r²SCAN predicts that AgInS2 [R-3m] has a highest infrared-active longitudinal optical mode frequency of 280 cm-1.
r²SCAN predicts that ScGaS3 [Pnma] has a highest infrared-active longitudinal optical mode frequency of 415 cm-1.
r²SCAN predicts that Bi2Mo3O12 [P21/c] has a highest infrared-active longitudinal optical mode frequency of 981 cm-1.
r2SCAN and HSE06 predicts that Gd3BiO7 [P-1] has a highest infrared-active longitudinal optical mode frequency of 648 cm-1.
r2SCAN+U+rVV10 and HSE06 gives MnC6O6N2H6S2F6 [#2] a highest infrared-active longitudinal optical mode frequency of 3148 cm-1.
r2SCAN and r2SCAN+rVV10 gives BaAsS<sub>3</sub> [P2<sub>1</sub>/c] a highest infrared-active longitudinal optical mode frequency of 460 cm-1.
r2SCAN and r2SCAN+rVV10 predicts that HgZnSe2 [P-4m2] has a highest infrared-active longitudinal optical mode frequency of 223 cm-1.
r2SCAN+U and HSE06 predicts that LaCrSbO<sub>6</sub> [Cc] has a highest infrared-active longitudinal optical mode frequency of 743 cm-1.
r²SCAN predicts that Rb<sub>2</sub>TiF<sub>6</sub> [P6<sub>3</sub>mc] has a highest infrared-active longitudinal optical mode frequency of 655 cm-1.
r²SCAN gives NdP3O9·3H2O [P-6] a highest infrared-active longitudinal optical mode frequency of 3755 cm-1.
r2SCAN+U and HSE06 gives farringtonite-type MgCo<sub>2</sub>(PO<sub>4</sub>)<sub>2</sub> a highest infrared-active longitudinal optical mode frequency of 1179 cm-1.
r2SCAN and r2SCAN+rVV10 predicts that MgMoTeO<sub>6</sub> [P2<sub>1</sub>2<sub>1</sub>2] has a highest infrared-active longitudinal optical mode frequency of 986 cm-1.
r²SCAN gives AgBiS<sub>2</sub> [R-3m] a highest infrared-active longitudinal optical mode frequency of 235 cm-1.
r2SCAN and r2SCAN+rVV10 predicts that CuIn3Se5 [P1] has a highest infrared-active longitudinal optical mode frequency of 241 cm-1.
r²SCAN predicts that K<sub>2</sub>PbO<sub>3</sub> [P6<sub>3</sub>/mcm] has a highest infrared-active longitudinal optical mode frequency of 473 cm-1.
r²SCAN predicts that Cu2ZnSiS4 [Pc] has a highest infrared-active longitudinal optical mode frequency of 530 cm-1.